Computed values

Formula & Symmetry & System & Theory & Remark & Result \\
\hline
TaNb$_{4}$CrN$_{6}$ & P3m1, no. 156 & - & DFT (LDA) & - & DOS within ~0.4 eV of E$_{F}$ 0.310 states/eV per atom \\
AlB$_{2}$As$_{3}$ & P3m1, no. 156 & - & PBE+D3(BJ) & - & DOS within ~0.4 eV of E$_{F}$ 0.320 states/eV per atom \\
ordered TaMoS$_{2.5}$Se$_{1.5}$ & Pm, no. 6 & shear strain of +4.5% between the [100] and [010] directions & PBE+D3(BJ) & doubtful & DOS within ~0.4 eV of E$_{F}$ 0.466 states/eV per atom \\
CrTiNbN$_{3}$ & P3m1, no. 156 & - & DFT-PBEsol & - & DOS within ~0.4 eV of E$_{F}$ 0.445 states/eV per atom; spin polarisation of the electronic states near the Fermi level 1.01 %; highest spin magnetic moment among all atomic sites 2.222 μB \\
ordered W$_{0.375}$Mo$_{0.625}$N & P$\bar{6}$m2, no. 187 & - & optB88-vdW & - & DOS within ~0.4 eV of E$_{F}$ 0.398 states/eV per atom \\
MnFe$_{2}$Ni$_{9}$ & P$\bar{3}$m1, no. 164 & - & WC & - & DOS within ~0.4 eV of E$_{F}$ 0.835 states/eV per atom; spin polarisation of the electronic states near the Fermi level -32.55 %; highest spin magnetic moment among all atomic sites 3.091 μB \\
CdCoO$_{2}$ & Pmmm, no. 47 & under an applied pressure of 4.5 GPa & vdW-DF-C09 & - & DOS within ~0.4 eV of E$_{F}$ 0.853 states/eV per atom; highest spin magnetic moment among all atomic sites 2.421 μB \\
divanadium carbide (V$_{2}$C) & Fd$\bar{3}$m, no. 227 & - & DFT (r2SCAN) & - & DOS within ~0.4 eV of E$_{F}$ 0.910 states/eV per atom \\
ZrNbCN & P4mm, no. 99 & ε$_{biax}$ = +1.5% in the (001) plane & DFT-PBE & - & DOS within ~0.4 eV of E$_{F}$ 0.396 states/eV per atom; energy difference ΔE with respect to the unstrained lattice 10.17 meV per atom; avg. in-plane stress (+ = tension) 8.997 GPa \\
Ta$_{2}$NbP$_{3}$ & P$\bar{6}$2c, no. 190 & - & DFT (r2SCAN) & - & DOS within ~0.4 eV of E$_{F}$ 0.351 states/eV per atom \\
LaRu3GeSi & P63/mmc & - & DFT-PBEsol & - & DOS within ~0.4 eV of E$_{F}$ 0.864 states/eV per atom; ΔE relative to the P$\bar{6}$c2 configuration 8.454 meV per atom \\
dinickel germanide (Ni$_{2}$Ge) & Pnma, no. 62 & ε$_{biax}$ = -1% in the (100) plane & DFT-PBE & - & DOS within ~0.4 eV of E$_{F}$ 0.472 states/eV per atom; energy difference ΔE with respect to the unstrained lattice 1.407 meV per atom; avg. in-plane stress (+ = tension) -2.024 GPa \\
CaAgCoAs2 & I-4m2 & -1.5% biaxial strain in the (001) plane, other dimensions held & DFT (r2SCAN) & - & DOS within ~0.4 eV of E$_{F}$ 0.443 states/eV per atom; highest spin magnetic moment among all atomic sites 1.691 μB \\
rhombohedral bismuth & R$\bar{3}$m, no. 166 & - & MS2 & doubtful: the k-mesh, or the interpolation on it, may be too coarse & DOS within ~0.4 eV of E$_{F}$ 0.216 states/eV per atom \\
Nb$_{2}$CN & P4/mmm, no. 123 & - & DFT-PBEsol & - & DOS within ~0.4 eV of E$_{F}$ 0.432 states/eV per atom \\
VSnSe$_{4}$ & P2/m, no. 10 & - & DFT (LDA) & - & DOS within ~0.4 eV of E$_{F}$ 0.631 states/eV per atom; highest spin magnetic moment among all atomic sites 0.847 μB \\
NbV$_{3}$O$_{8}$ & Pmmm, no. 47 & shear strain of +1.5% between the [100] and [010] directions & DFT-PBEsol & - & DOS within ~0.4 eV of E$_{F}$ 0.546 states/eV per atom; spin polarisation of the electronic states near the Fermi level 79.25 %; highest spin magnetic moment among all atomic sites 1.011 μB; energy difference ΔE with respect to the unstrained lattice 0.803 meV per atom; shear stress 1.656 GPa \\
ordered Ta$_{0.25}$Nb$_{0.75}$N & C2, no. 5 & C2 ordering, 44% unlike pairs & LDA (VWN) & - & DOS within ~0.4 eV of E$_{F}$ 0.116 states/eV per atom \\
TaWN2 & Cm & +0.8% biaxial strain in the (001) plane & DFT-PBEsol & - & DOS within ~0.4 eV of E$_{F}$ 0.416 states/eV per atom; energy difference ΔE with respect to the unstrained lattice 2.184 meV per atom; avg. in-plane stress (+ = tension) 3.992 GPa \\
Co$_{6}$HfZr$_{2}$Si$_{6}$ & C2/m, no. 12 & ε$_{biax}$ = -0.8% in the (001) plane & DFT-PBEsol & - & DOS within ~0.4 eV of E$_{F}$ 0.549 states/eV per atom; energy difference ΔE with respect to the unstrained lattice 2.145 meV per atom; avg. in-plane stress (+ = tension) -3.353 GPa \\
CdSnCu$_{2}$S$_{4}$ & C2, no. 5 & - & revPBE & - & DOS within ~0.4 eV of E$_{F}$ 0.413 states/eV per atom \\
CaMgCuS3 & P-62m & - & DFT-PBE & doubtful & DOS within ~0.4 eV of E$_{F}$ 0.508 states/eV per atom \\
TaCuAl & Amm2, no. 38 & - & BLYP & - & DOS within ~0.4 eV of E$_{F}$ 0.572 states/eV per atom \\
W$_{2}$ReO$_{9}$ & P4/mmm, no. 123 & - & DFT-PBE & - & DOS within ~0.4 eV of E$_{F}$ 0.141 states/eV per atom \\